Simulation summary

| crystal | symmetry | case | functional | remark | result |
|---|---|---|---|---|---|
| Fe$_2$Pd$_5$ | C2/c | -2.4% [010] uniaxial strain | GGA-PBEsol | - | density of states within about 0.4 eV of the Fermi level 0.850 states/eV per atom; spin polarisation near the Fermi level -53.82 %; largest spin moment on one atom 3.129 μB; energy relative to the unstrained cell 4.824 meV/atom; uniaxial stress, positive in tension -4.726 GPa |
| Ti4Rh4As3P | Pm | - | GGA-PBEsol | - | density of states within about 0.4 eV of the Fermi level 0.441 states/eV per atom |
| Ti$_9$Al$_3$CN$_2$ | P$\bar{3}$m1 | - | optPBE-vdW | - | density of states within about 0.4 eV of the Fermi level 0.937 states/eV per atom |
| Au$_5$Cu$_4$Ge$_2$Sb | P3m1 | - | DFT-LDA | - | density of states within about 0.4 eV of the Fermi level 0.344 states/eV per atom |
| IrGe4 | P3121 | -3% biaxial strain in the (0001) plane | HSE | - | density of states within about 0.4 eV of the Fermi level 0.193 states/eV per atom; energy relative to the unstrained cell 25.65 meV/atom; mean in-plane stress, positive in tension -8.197 GPa |
| Al3B4N4P3 | R3m | - | vdW-DF-cx | - | density of states within about 0.4 eV of the Fermi level 0.092 states/eV per atom |
| WV$_3$O$_8$ | Cmmm | - | r²SCAN | - | density of states within about 0.4 eV of the Fermi level 0.344 states/eV per atom; spin polarisation near the Fermi level 98.54 %; largest spin moment on one atom 1.689 μB |
| Ti3NbSe8 | P-3m1 | - | HSE | - | density of states within about 0.4 eV of the Fermi level 0.264 states/eV per atom |
| LaCoGe | P4/nmm | ferromagnetic (100) planes stacked antiferromagnetically | HSE | - | density of states within about 0.4 eV of the Fermi level 0.480 states/eV per atom; largest spin moment on one atom 1.752 μB |
| YZnSb | P6$_3$/mmc | - | TM | - | density of states within about 0.4 eV of the Fermi level 0.551 states/eV per atom |
| Au2Sn2Te3 | P21/c | on the lattice of Ag2Sn2Te3 | GGA-PBEsol | - | density of states within about 0.4 eV of the Fermi level 0.235 states/eV per atom |
| Ta$_8$Nb$_3$ | C2/m | under biaxial strain of -3% in the (001) plane | GGA-PBEsol | - | density of states within about 0.4 eV of the Fermi level 1.304 states/eV per atom; energy relative to the unstrained cell 28.41 meV/atom; mean in-plane stress, positive in tension -8.573 GPa |
| FeCoSi | Pnma | external pressure of 2.5 GPa | GGA-PBEsol | - | density of states within about 0.4 eV of the Fermi level 1.166 states/eV per atom; spin polarisation near the Fermi level -14.90 %; largest spin moment on one atom 0.518 μB |
| Ag$_2$Sb$_2$MnSe$_6$ | C2 | C2 ordered phase, 44% dissimilar pairs | r²SCAN+rVV10 | - | density of states within about 0.4 eV of the Fermi level 0.380 states/eV per atom; spin polarisation near the Fermi level 37.39 %; largest spin moment on one atom 4.188 μB |
| Co$_9$ZnGa$_2$ | P4/mmm | - | TM | doubtful: the cells may be in different spin or electronic states, so their differences needn't come from the stated change | density of states within about 0.4 eV of the Fermi level 1.036 states/eV per atom; spin polarisation near the Fermi level -73.95 % |
| C$_{18}$H$_{12}$AgS$_{12}$ | P$\bar{1}$ | - | HSE06+D3(BJ) | - | density of states within about 0.4 eV of the Fermi level 0.108 states/eV per atom; shear modulus (Hill average) 9.32 GPa; Young's modulus (Hill average) 23.49 GPa; Poisson's ratio (Hill average) 0.260 |